DFT results

[r2SCAN] AlPd8Zn2 (C2/m, no. 12): Re εr at 633 nm wavelength = -8.4, absorptive part ε2 of the complex permittivity for 633 nm light = 21
[HSE06] GaIrO6Sr (P312, no. 149): calculated smallest valence-to-conduction band separation at the same k-point = 0.82 eV
[r2SCAN] rubidium carnallite (RbMgCl3·6H2O): E(VB) − E(VB−1) = 0.00 eV
[r2SCAN+rVV10] C10H10Ag3N3O12S2 (Pc): B/G ratio = 2.99, longitudinal elastic wave velocity (vl) = 3.73 km/s, speed of sound (transverse waves) = 1.79 km/s, average sound velocity = 2.02 km/s, T_Debye = 274 K, minimum lattice thermal conductivity = 0.85 W/m·K
[r2SCAN] Sr2LaAl9 (R-3m): electric field gradient Vzz at Sr = -1.08 ×10²¹ V/m², Sr quadrupolar asymmetry parameter ηQ = 0.00, abs(CQ) for Sr = 7.94 MHz, Sr NQR frequency ν_NQR (highest line) = 1.32 MHz, electric field gradient Vzz at La = 4.69 ×10²¹ V/m², La quadrupolar asymmetry parameter ηQ = 0.00
[r2SCAN] glauberite (sodium calcium sulfate): B/G ratio = 1.73, longitudinal elastic wave velocity (vl) = 5.57 km/s, speed of sound (transverse waves) = 3.19 km/s, average sound velocity = 3.54 km/s, T_Debye = 453 K, minimum lattice thermal conductivity = 1.2 W/m·K
[r2SCAN+rVV10] Ba2AuBi (Fm-3m): E above hull = 24 meV/atom, crystal binding energy relative to isolated atoms = 3.73 eV/atom, mass per unit volume = 7.97 g/cm^3, formation energy per atom including spin-orbit coupling = -1.003 eV/atom
[r2SCAN+rVV10] AgCl6Li2Pb (C2/c, no. 15): occupied Cl 3p band centre relative to the VBM = -1.99 eV